Computed values

elementary step SiHCl* + * → SiH* + Cl* on Ru(0001); r2SCAN+rVV10//rev-vdW-DF2 (remark: not checked against measurements); reaction energy with each species adsorbed separately: -0.52 eV